Calculated properties

DD-r²SCAN run on α-aluminum(III) oxide, lanthanum at the aluminum position next to an oxygen monovacancy, total spin moment of 0 μB in the 0 charge state and 1 μB in the -1 charge state (remark: such barriers missed their lab check, and real ones can be far lower) finished: classical capture barrier from the configuration-coordinate curves (electron capture at charge 0) = 0.10 eV, Marcus capture barrier (electron capture at charge 0) = 0.10 eV
r²SCAN+rVV10 run on initially bare Au(100), after adsorbing 0.7 F per nm², 1.34 nm² cell finished: mean Bader charge (added F bonded to 2 Au) = -0.65 e, mean F-Au bond length (added F bonded to 2 Au) = 2.201 Å
RPBE//rev-vdW-DF2 run on the reaction H2O2* → 2 OH* on Mo(110) precovered with 8.9 Cl per nm², 1.12 nm² cell (remark: an adsorbed state may be short-lived; only a state on top of the layer, and a chemisorbed one may have been missed; the barrier may be too high, as the path starts above the reactants' lowest state; the layer rearranges into a higher form than its reference, and a lower one may exist; the saddle is mainly another motion than the bond's breaking; the reactant is unbound in this method, so this means little) finished: activation barrier from the adsorbed reactant = 1.34 eV
RPBE//rev-vdW-DF2 run on SiH3Cl* → SiH3* + Cl* on Si-terminated C54-TiSi2(111) with preadsorbed C6H6 at 1.7 nm⁻², slab cell with a surface area of 1.82 nm² (remark: a pose with a barely broken bond is lower; an adsorbed state may be short-lived; only an estimate, as no saddle converged; the reactant is unbound in this method, so this means little) finished: activation barrier from the adsorbed reactant = 0.19 eV
PBE0-D3(BJ)//ωB97X-D3(BJ) run on BCl(NiPr2) + Cl channel of gas-phase BCl2(NiPr2) dissociation (remark: not checked against measurements) finished: bond dissociation energy at 0 K = 4.96 eV
HSE06 ΔSCF on r²SCAN+rVV10 geometries run on hydroxylated monoclinic ZrO2(-111), with 4.5 bridging OH per nm², C atom (in C4H12HfN2; bonded to 3 H and N; one of 4 alike) of the adsorbed product of the step O-H* + O-Hf(NMe2)3* → (O)2Hf(NMe2)2* + HNMe2 (earlier: Hf(NMe2)4 binds at O-H and loses NMe2 as HNMe2), coverage 0.75 per nm² (remark: its lab check passed, but had no case like this; the product may have lower forms) finished: core-level C 1s binding energy (from the vacuum level of the adsorbate-free surface, calibrated to one measured line) = 290.07 eV
HISS run on O vacancy near the SiO2/Si0.5Ge0.5(001) interface, with Si0.5Ge0.5 strained to Si, 1.8 Å inside amorphous SiO2 from interface 1, site coordinated by 2 Si, Fermi level at the valence band maximum of Si0.5Ge0.5, relative to O2 molecules (remark: one site in one model; not checked against measurements) finished: formation energy (charge 0) = 5.61 eV
r²SCAN run on single N2 molecule in an interstitial position in amorphous 1:1 In-Zn oxide, averaged over sites lining the voids (remark: a learned potential made the glass; not checked against measurements; a lower hop is often missed; one hop doesn't show how mobile it is) finished: lowest single-hop barrier (charge 0, N2 moves to another place) = 1.62 eV
r²SCAN run on Ga3AlP4 (P-43m), I on P's site, an ordered alloy finished: Bader charge of the I atom (defect charge +2) = -0.52 e, Bader charge of the I atom (defect charge 0) = -0.59 e
harmonic transition-state theory on RPBE//rev-vdW-DF2 run on Ru(acac)3* -> Ru(acac)2* + acac* on Ru(10-15), CO precoverage 5.9 per nm², 1.69 nm² cell, acac: acetylacetonate (remark: may be too fast, as any rise to the separated fragments isn't counted; the reactant is unbound in this method, so this means little) finished: log10 of the forward rate constant in s⁻¹ (200 °C) = 11.0, log10 of the forward rate constant in s⁻¹ (300 °C) = 11.5, log10 of the forward rate constant in s⁻¹ (400 °C) = 11.8
LAK on r²SCAN geometries run on GaAlAs2 (P-4m2) with Be on 3.12% of the Al sites (3.4×10²⁰ cm⁻³), ordered alloy, periodic array of neutral dopants, at the undoped r2SCAN lattice, no spin-orbit coupling (remark: the same calculation in HSE06 missed its lab check) finished: optical effective mass along c (undoped host with as many holes in rigid bands) = 0.482 m_e, optical effective mass perpendicular to c (undoped host with as many holes in rigid bands) = 0.484 m_e
r²SCAN+rVV10 run on anatase TiO2(001) − 7.0 O/nm² + 7.0 S/nm² (exchange on the bare surface), 1.28 nm² slab cell (remark: the starting surface has a lower form) finished: mean Bader charge (added S bonded to 2 Ti) = -0.87 e, mean S-Ti bond length (added S bonded to 2 Ti) = 2.289 Å